Computed values

r²SCAN run on cubic Mn2TiAl [Fm-3m, No. 225], (111)-oriented surface finished: surface energy = 2.16 J m-2
r²SCAN run on hexagonal VCr2As3 [P63/mcm, No. 193] finished: ΔEf = -0.47 eV per atom